Relaxed structures from a DFT study of the gas-phase protolysis ZrF3I + HI → ZrF2I2 + HF

They can include metastable forms and fragments. Learned potentials proposed many of the starting structures.

A free molecule (2 F, 2 I and 1 Zr atoms, singlet), relaxed in ωB97X-D3(BJ):
5
pbc="F F F"
Zr 0.073 -0.127 0.092
F -0.793 -1.697 0.668
F 1.863 -0.19 0.669
I -1.137 2.001 1.136
I -0.006 0.013 -2.565

The products' complex (3 F, 1 H, 2 I and 1 Zr atoms, singlet), relaxed in ωB97X-D3(BJ):
7
pbc="F F F"
Zr -0.042 0.389 0.567
F -0.548 -0.507 -1.664
F -0.746 1.899 -0.314
F 0.584 1.164 2.159
I -1.851 -1.369 1.445
I 2.311 -0.682 -0.315
H 0.292 -0.893 -1.879
